First-principles data

Formula & Space group & Case & Method & Result \\
\hline
hafnium(IV) oxide (HfO$_2$) & - & lattice O atom given an initial recoil energy, monoclinic baddeleyite structure, axes a < b < c, β = 99°, bonded to 3 Hf, 192-atom cell at 0 K, kicked about 3° off [010], 40° from pointing at a bonded neighbour, on a line that passes 1.2 Å from the O atom 2.5 Å ahead, one trajectory after a recoil of 22.6 eV & r²SCAN molecular dynamics & PKA kinetic energy at t = 314.28 fs 0.13 eV; PKA kinetic energy at t = 468.03 fs 0.03 eV; PKA kinetic energy at t = 704.27 fs 0.02 eV \\
aluminium antimonide (AlSb) & F$\bar{4}$3m, #216 & lattice Al atom given an initial recoil energy, bonded to 4 Sb, 144-atom cell at 0 K, kicked about 3° off [110], 38° from pointing at a bonded neighbour, on a line that passes 0.2 Å from the Al atom 4.4 Å ahead, one trajectory after a recoil of 11.9 eV & r²SCAN molecular dynamics & PKA kinetic energy at t = 3.67 fs 11.44 eV; PKA kinetic energy at t = 4.92 fs 11.08 eV; PKA kinetic energy at t = 7.47 fs 10.03 eV; PKA kinetic energy at t = 11.6 fs 7.96 eV; PKA kinetic energy at t = 16.24 fs 6.77 eV; PKA kinetic energy at t = 24.18 fs 7.49 eV \\
tungsten(IV) selenide (WSe$_2$) & - & lattice W atom given an initial recoil energy, 2H polytype, bonded to 6 Se, 150-atom cell at 0 K, at r2SCAN+rVV10's lattice, kicked along [1 -0.71 -0.29 -0.73], 24° from pointing at a bonded neighbour, on a line that passes 1.0 Å from the Se atom 2.3 Å ahead, one trajectory after a recoil of 27.1 eV & r²SCAN molecular dynamics & PKA kinetic energy at t = 9.45 fs 23.78 eV; PKA kinetic energy at t = 14.04 fs 19.69 eV; PKA kinetic energy at t = 19.18 fs 14.14 eV; PKA kinetic energy at t = 27.89 fs 7.84 eV; PKA kinetic energy at t = 43.15 fs 5.44 eV; PKA kinetic energy at t = 63.25 fs 5.22 eV \\